{"compound": "MnTe2 (manganese telluride)", "space_group": "Pa-3", "method": "PBEsol", "a-axis lattice constant [Å]": 6.276, "density [g/cc]": 8.333, "average nearest-neighbor distance [Å]": 2.587, "shortest interatomic distance [Å]": 2.587}